NaO$_4$PRb$_2$ (space group P2$_1$3) by HSE06 -> calculated band gap 5.74 eV
B$_4$C$_4$Li$_2$Mg (space group C2/m) by r2SCAN+rVV10 -> calculated band gap 1.32 eV
La$_4$O$_{21}$PbRb$_3$Ta$_5$ (space group Pm) by PBEsol -> volume 17.2 Å³/atom
AlCd$_2$O$_6$Ta (space group R$\bar{3}$) by r2SCAN -> energy of formation -2.44 eV/atom
SrCa(O2)2 (space group C2/m) by r2SCAN -> shear modulus 36 GPa, Young's modulus 93 GPa
HgLa$_2$O$_6$Pd (space group P2$_1$/c) by HSE06 -> calculated band gap 2.40 eV
Mg$_3$Te$_4$Zn (space group I$\bar{4}$2m) by r2SCAN -> net moment 0.00 μB/atom
Ba$_4$CaN$_{12}$W$_4$Y (space group Cmmm), (0 1 0)-oriented surface by r2SCAN -> surface energy 0.33 J/m2
C$_4$Pb$_3$Zr$_6$ (space group P$\bar{6}$m2) by r2SCAN -> energy of formation -0.79 eV/atom
Ir$_3$Y$_5$ (space group P6$_3$/mcm) by r2SCAN -> net moment 0.00 μB/atom
CaSb$_2$TeY$_2$ (space group I4/mmm) by r2SCAN+rVV10 -> net moment 0.00 μB/atom
CN$_2$Re$_7$ (space group P6$_3$/mmc) by r2SCAN -> energy of formation -0.07 eV/atom